Computed values

Formula; Symmetry; System; Functional; Intraband plasma energy ħω_p [eV]
Pd5Pt2; C2/m, No. 12; -; r2SCAN+rVV10, from the optical spectrum; 6.05
Ac3SnSe2; P-3m1; -; r2SCAN+rVV10, from the optical spectrum; 2.92
MgS3Sc2; I4/mmm, No. 139; -; r2SCAN, from the optical spectrum; 4.20
HfPt6Ta; P63/mmc, No. 194; -; r2SCAN, from the optical spectrum; 2.46
LiTe4Y3; I4/mmm, No. 139; wavelength: 633, thickness: 10; PBEsol, from the optical spectrum; 3.85
TiW3; Immm, No. 71; -; r2SCAN, from the optical spectrum; 5.78
Ca2Ga3Li; Cm, No. 8; -; r2SCAN, from the optical spectrum; 3.84
Ga3HoRu; Pm-3m, No. 221; -; r2SCAN, from the optical spectrum; 3.59
Cr4FeHf9; P63/mmc, No. 194; -; r2SCAN, from the optical spectrum; 1.63
As2FeV; P21/m, No. 11; wavelength: 633, thickness: 10; r2SCAN, from the optical spectrum; 1.90
CoGeLa; P4/nmm, No. 129; -; r2SCAN, from the optical spectrum; 1.71
RhSi3Th; I4mm, No. 107; -; r2SCAN, from the optical spectrum; 3.98
SnTeZr; P4/nmm, No. 129; -; r2SCAN, from the optical spectrum; 2.28
AsSY2; R-3m, No. 166; wavelength: 633, thickness: 10; r2SCAN, from the optical spectrum; 5.00
Co3Fe13; P4/mmm, No. 123; -; r2SCAN, from the optical spectrum; 5.93
PdScZn; Cmcm, No. 63; -; r2SCAN, from the optical spectrum; 4.91
La2NiP2; P63/mmc, No. 194; wavelength: 633, thickness: 10; PBEsol, from the optical spectrum; 2.09
NbNiB2; Pnma; -; r2SCAN, from the optical spectrum; 2.99
AsMnNi; Pnma, No. 62; -; r2SCAN, from the optical spectrum; 3.05
LiRhPb4; I4/mcm; -; r2SCAN+rVV10, from the optical spectrum; 3.74
CoRu7; P-6m2, No. 187; -; r2SCAN, from the optical spectrum; 4.98
K2Ag2In; Immm; -; r2SCAN, from the optical spectrum; 4.81
Al8Se; I4/mmm; -; r2SCAN, from the optical spectrum; 9.05
Ca3Ge4Zn4; Immm, No. 71; wavelength: 920, thickness: 10; r2SCAN, from the optical spectrum; 2.42